## triclinic AgSnF6 in P-1, No. 2
DFT (PBEsol) results
density of electronic states g(E) within roughly 0.4 eV on either side of the Fermi level: 0.422 states/eV per atom